DFT results

[r2SCAN] Y2NiAu3 (No. 25): principal component of the electric field gradient at the nickel site = -4.53 ×10²¹ V/m², (V_xx − V_yy)/V_zz at the Ni site = 0.92, Ni NQCC (absolute value) = 17.8 MHz, highest ν_NQR(Ni) = 10.1 MHz
[r2SCAN] Cu2CoGeSe4 (No. 31): principal component of the electric field gradient at the copper site = -1.69 ×10²¹ V/m², (V_xx − V_yy)/V_zz at the Cu site = 0.42, Cu NQCC (absolute value) = 8.99 MHz, highest ν_NQR(Cu) = 4.62 MHz, principal component of the electric field gradient at the cobalt site = 1.94 ×10²¹ V/m², (V_xx − V_yy)/V_zz at the Co site = 0.32
[r2SCAN] IrCu2Zn2 (No. 15): principal component of the electric field gradient at the copper site = 2.67 ×10²¹ V/m², (V_xx − V_yy)/V_zz at the Cu site = 0.79, Cu NQCC (absolute value) = 14.2 MHz, highest ν_NQR(Cu) = 7.81 MHz, principal component of the electric field gradient at the zinc site = -4.86 ×10²¹ V/m², (V_xx − V_yy)/V_zz at the Zn site = 0.95
[r2SCAN] LiBi (P4/mmm): principal component of the electric field gradient at the lithium site = -0.01 ×10²¹ V/m², principal component of the electric field gradient at the bismuth site = -53.7 ×10²¹ V/m², (V_xx − V_yy)/V_zz at the Bi site = 0.00, Bi NQCC (absolute value) = 548 MHz, highest ν_NQR(Bi) = 91.4 MHz
[r2SCAN] Pd5AuIn2 (No. 55): principal component of the electric field gradient at the indium site = -1.86 ×10²¹ V/m², (V_xx − V_yy)/V_zz at the In site = 0.64, In NQCC (absolute value) = 34.7 MHz, highest ν_NQR(In) = 5.59 MHz
[r2SCAN] Sr2AgO3 (No. 71): principal component of the electric field gradient at the silver site = 17.1 ×10²¹ V/m², (V_xx − V_yy)/V_zz at the Ag site = 0.05, principal component of the electric field gradient at the strontium site = -3.25 ×10²¹ V/m², (V_xx − V_yy)/V_zz at the Sr site = 0.42, Sr NQCC (absolute value) = 23.9 MHz, highest ν_NQR(Sr) = 3.93 MHz
[r2SCAN] BaRhZn2Ge (No. 123): principal component of the electric field gradient at the barium site = -0.32 ×10²¹ V/m², (V_xx − V_yy)/V_zz at the Ba site = 0.00, Ba NQCC (absolute value) = 1.85 MHz, highest ν_NQR(Ba) = 0.924 MHz, principal component of the electric field gradient at the rhodium site = 1.64 ×10²¹ V/m², (V_xx − V_yy)/V_zz at the Rh site = 0.00
[r2SCAN] TiVGaC (P-3m1): principal component of the electric field gradient at the titanium site = 2.69 ×10²¹ V/m², (V_xx − V_yy)/V_zz at the Ti site = 0.00, Ti NQCC (absolute value) = 16.0 MHz, highest ν_NQR(Ti) = 3.44 MHz, principal component of the electric field gradient at the vanadium site = -0.28 ×10²¹ V/m², (V_xx − V_yy)/V_zz at the V site = 0.00
[r2SCAN] ScPt3In2 (No. 65): principal component of the electric field gradient at the scandium site = 0.87 ×10²¹ V/m², (V_xx − V_yy)/V_zz at the Sc site = 0.43, Sc NQCC (absolute value) = 4.64 MHz, highest ν_NQR(Sc) = 0.975 MHz
[r²SCAN+rVV10] BaLaAgTeSe2 (No. 63): principal component of the electric field gradient at the silver site = 2.44 ×10²¹ V/m², (V_xx − V_yy)/V_zz at the Ag site = 0.48, principal component of the electric field gradient at the barium site = -4.64 ×10²¹ V/m², (V_xx − V_yy)/V_zz at the Ba site = 0.22, Ba NQCC (absolute value) = 26.5 MHz, highest ν_NQR(Ba) = 13.3 MHz
[r2SCAN] MnFeRu2 (No. 123): principal component of the electric field gradient at the manganese site = -0.08 ×10²¹ V/m², (V_xx − V_yy)/V_zz at the Mn site = 0.65, Mn NQCC (absolute value) = 0.651 MHz, highest ν_NQR(Mn) = 0.182 MHz, principal component of the electric field gradient at the iron site = 1.24 ×10²¹ V/m², (V_xx − V_yy)/V_zz at the Fe site = 0.76
[r2SCAN] ZnSc5Se4 (I4/m): principal component of the electric field gradient at the zinc site = -0.27 ×10²¹ V/m², (V_xx − V_yy)/V_zz at the Zn site = 0.00, Zn NQCC (absolute value) = 0.796 MHz, highest ν_NQR(Zn) = 0.239 MHz, principal component of the electric field gradient at the selenium site = 1.99 ×10²¹ V/m², (V_xx − V_yy)/V_zz at the Se site = 0.90
[r2SCAN] PuPdIn (No. 194): principal component of the electric field gradient at the palladium site = 4.70 ×10²¹ V/m², (V_xx − V_yy)/V_zz at the Pd site = 0.10, Pd NQCC (absolute value) = 74.9 MHz, highest ν_NQR(Pd) = 22.4 MHz, principal component of the electric field gradient at the indium site = 8.01 ×10²¹ V/m², (V_xx − V_yy)/V_zz at the In site = 0.13
[r²SCAN+rVV10] Cs2Ge3I8 (C2/m): principal component of the electric field gradient at the cesium site = -7.43 ×10²¹ V/m², (V_xx − V_yy)/V_zz at the Cs site = 0.10, Cs NQCC (absolute value) = 0.616 MHz, highest ν_NQR(Cs) = 0.132 MHz
[r2SCAN] LuBiO3 (No. 161): principal component of the electric field gradient at the lutetium site = 15.3 ×10²¹ V/m², (V_xx − V_yy)/V_zz at the Lu site = 0.00, Lu NQCC (absolute value) = 1292 MHz, highest ν_NQR(Lu) = 277 MHz, principal component of the electric field gradient at the bismuth site = -41.9 ×10²¹ V/m², (V_xx − V_yy)/V_zz at the Bi site = 0.00
[r2SCAN] MnCu3 (Pmmn): principal component of the electric field gradient at the manganese site = -0.38 ×10²¹ V/m², (V_xx − V_yy)/V_zz at the Mn site = 0.55, Mn NQCC (absolute value) = 3.07 MHz, highest ν_NQR(Mn) = 0.874 MHz
[r2SCAN] SrAgMgF6 (P42nm): principal component of the electric field gradient at the magnesium site = -1.28 ×10²¹ V/m², (V_xx − V_yy)/V_zz at the Mg site = 0.67, Mg NQCC (absolute value) = 6.14 MHz, highest ν_NQR(Mg) = 1.72 MHz
[r²SCAN+rVV10] C16H6Cu2N16 (No. 14): principal component of the electric field gradient at the copper site = -17.3 ×10²¹ V/m², (V_xx − V_yy)/V_zz at the Cu site = 0.51, Cu NQCC (absolute value) = 91.8 MHz, highest ν_NQR(Cu) = 47.9 MHz
[r2SCAN] Ag2Zn(SCN)4 (No. 15): principal component of the electric field gradient at the silver site = -3.80 ×10²¹ V/m², (V_xx − V_yy)/V_zz at the Ag site = 0.95, principal component of the electric field gradient at the zinc site = 3.18 ×10²¹ V/m², (V_xx − V_yy)/V_zz at the Zn site = 0.17, Zn NQCC (absolute value) = 9.37 MHz, highest ν_NQR(Zn) = 2.79 MHz
[r2SCAN] BaPtRhO6 (No. 149): principal component of the electric field gradient at the barium site = -12.4 ×10²¹ V/m², (V_xx − V_yy)/V_zz at the Ba site = 0.00, Ba NQCC (absolute value) = 70.6 MHz, highest ν_NQR(Ba) = 35.3 MHz, principal component of the electric field gradient at the rhodium site = 3.86 ×10²¹ V/m², (V_xx − V_yy)/V_zz at the Rh site = 0.00
[r2SCAN] KInCl2F2 (No. 123): principal component of the electric field gradient at the fluorine site = 13.6 ×10²¹ V/m², (V_xx − V_yy)/V_zz at the F site = 0.04
[r2SCAN] Ni2CuGa (No. 123): principal component of the electric field gradient at the nickel site = -4.34 ×10²¹ V/m², (V_xx − V_yy)/V_zz at the Ni site = 0.16, Ni NQCC (absolute value) = 17.0 MHz, highest ν_NQR(Ni) = 8.54 MHz, principal component of the electric field gradient at the copper site = -3.41 ×10²¹ V/m², (V_xx − V_yy)/V_zz at the Cu site = 0.00
[r2SCAN] SrCuSi3 (I4mm): principal component of the electric field gradient at the strontium site = 1.88 ×10²¹ V/m², (V_xx − V_yy)/V_zz at the Sr site = 0.00, Sr NQCC (absolute value) = 13.8 MHz, highest ν_NQR(Sr) = 2.31 MHz, principal component of the electric field gradient at the copper site = -1.30 ×10²¹ V/m², (V_xx − V_yy)/V_zz at the Cu site = 0.00
[r2SCAN] YRhGa2 (No. 63): principal component of the electric field gradient at the yttrium site = -5.82 ×10²¹ V/m², (V_xx − V_yy)/V_zz at the Y site = 0.84, principal component of the electric field gradient at the rhodium site = -5.17 ×10²¹ V/m², (V_xx − V_yy)/V_zz at the Rh site = 0.27, principal component of the electric field gradient at the gallium site = 5.78 ×10²¹ V/m², (V_xx − V_yy)/V_zz at the Ga site = 0.04